| formula | symmetry | case | method | remark | result |
|---|---|---|---|---|---|
| indium selenide InSe | No. 164 | - | DFT (r2SCAN) | - | net spin moment 0.0 Bohr magnetons per atom |
| magnesium titanium tin nitride Mg31Ti8SnN32 | No. 1 | - | r2SCANh | - | ΔHf -1.1 eV/atom |
| dysprosium iron silicide DyFeSi | No. 129 | compare: mixture | RPBE | 4f levels left out | RPBE equilibrium volume 18.09 Å³ per atom; E_form (GGA-RPBE) -0.593 eV/atom |
| Ti4NbN5 | I4/m | - | DFT (r2SCAN) | - | B0 302 GPa |
| Ag3SiO4 | No. 161 | - | hybrid DFT (HSE06) | - | calculated bandgap 0.0 eV |
| scandium niobium aluminum carbide Sc2NbAlC2 | No. 194 | - | DFT (r2SCAN) | - | shear modulus 95 GPa; Young's modulus E 230 GPa |
| Y3Ge2Te | Pmmn | - | DFT (r2SCAN) | - | density ρ 5.98 g/cm^3; formation energy with respect to competing phases 96 meV atom⁻¹; atomisation energy per atom 4.91 eV/atom; total DOS at the Fermi energy 0.41 per eV per atom |
| Y4AuS2 | Cmcm | - | DFT (r2SCAN) | - | mean atomic volume 24 Å³ per atom |
| K3SbO(100) | No. 2 | - | r2SCAN+rVV10 | - | surface energy per unit area 0.3 J m⁻² |
| Na2Ca6Mn8Si15H3O42(BO3) | No. 1 | (110)-oriented surface | r2SCAN+U | may be polar | surface energy per unit area 0.9 J m⁻² |
| Ca4Cd2As2Se3(0001) | No. 164 | - | r2SCAN+rVV10 | - | surface energy per unit area 0.7 J m⁻² |
| barium copper oxide BaCu2O4 | No. 88 | - | hybrid DFT (HSE06) | - | ΔHf -1.1 eV/atom |
| Co16Al14SiB | No. 8 | - | DFT-PBEsol | - | net spin moment 0.0 Bohr magnetons per atom |
| Sr6Zn3Ga2Sn2Se16 | No. 199 | - | r2SCAN+rVV10 | - | B0 44 GPa |
| bismuth chromium tungsten oxide Bi4CrWO12 | No. 5 | - | r2SCAN+U | - | mean atomic volume 14 Å³ per atom |
| TiTe5 | Cmcm | (021) surface | r2SCAN+D4 | - | surface energy per unit area 0.2 J m⁻² |